{"compound": "Pd4S (tetrapalladium sulfide)", "space_group": "P-421c, tetragonal", "system": "(100) face, 5.2 Å film", "method": "DFT (PBE)", "surface energy [J/m^2]": 0.9}
{"compound": "platinum nickel silicide (PtNiSi2)", "space_group": "Pmc21, orthorhombic", "system": "(010) face, 17.4 Å film", "method": "PET-OMat-S (machine-learned potential)", "surface energy [J/m^2]": 1.8}
{"compound": "platinum palladium silicide (PtPdSi2)", "space_group": "Pmn21, orthorhombic", "system": "(010) face, 16.6 Å film", "method": "MACE-MPA-0 (machine-learned potential)", "surface energy [J/m^2]": 1.5}
{"compound": "CuInSTe", "space_group": "R3m", "system": "(11-20) surface, 4.2 Å film", "method": "DFT (PBEsol)", "surface energy [J/m^2]": 0.3}
{"compound": "BaS (barium sulfide)", "space_group": "P63/mmc, hexagonal", "system": "(11-20) face, 6.6 Å film", "method": "DFT (PBEsol)", "surface energy [J/m^2]": 0.7}
{"compound": "cadmium zinc sulfide (CdZnS2)", "space_group": "R3m, rhombohedral", "system": "(11-20) face, 9.9 Å film", "method": "DFT (PBE)", "remark": "doubtful: it includes the strain energy of another functional's geometry", "surface energy [J/m^2]": 0.3}
{"compound": "In5P3As2", "space_group": "Cm, monoclinic", "system": "(010) face, 6.4 Å film", "method": "DFT (PBE)", "surface energy [J/m^2]": 0.6}
{"compound": "AgGaSbCl", "space_group": "R3m", "system": "(11-20) surface, 6.5 Å film", "method": "DFT (PBE)", "surface energy [J/m^2]": 0.2}
{"compound": "K2CdSiSe4", "space_group": "I-4, tetragonal", "system": "(100) face, 3.8 Å film", "method": "DFT-LDA", "remark": "doubtful: it includes the strain energy of another functional's geometry", "surface energy [J/m^2]": 0.4}
{"compound": "Cu (copper)", "system": "(110) face, 8.9 Å film", "method": "EAM (force field)", "surface energy [J/m^2]": 1.5, "experiment": "Cu (Fm-3m): mean surface energy 1.67 J/m² (near melting point)"}
{"compound": "B2 AlRu", "space_group": "Pm-3m", "system": "(110) surface, 10.6 Å film", "method": "RPBE", "remark": "doubtful: it includes the strain energy of another functional's geometry", "surface energy [J/m^2]": 2.1}
{"compound": "scandium zinc aluminum oxide (ScZnAlO4)", "space_group": "R3m, rhombohedral", "system": "(11-20) face, 6.4 Å film", "method": "DFT (PBEsol)", "surface energy [J/m^2]": 1.2}
{"compound": "rock-salt hafnium nitride", "system": "(001) face, 13.6 Å film", "method": "DFT (PBE)", "surface energy [J/m^2]": 1.4}
{"compound": "TiCoCuAl intermetallic", "space_group": "P4mm, tetragonal", "system": "(110) face, 4.0 Å film", "method": "RPBE", "surface energy [J/m^2]": 1.6}
{"compound": "fcc titanium", "system": "(001) face, 14.2 Å film", "method": "r2SCAN meta-GGA", "surface energy [J/m^2]": 1.8, "experiment": "Ti (P63/mmc): mean surface energy 1.7 J/m²"}
{"compound": "PtNiGe2", "space_group": "P21/m", "system": "(010) surface, 7.3 Å film", "method": "DFT-LDA", "remark": "doubtful: it includes the strain energy of another functional's geometry", "surface energy [J/m^2]": 1.8}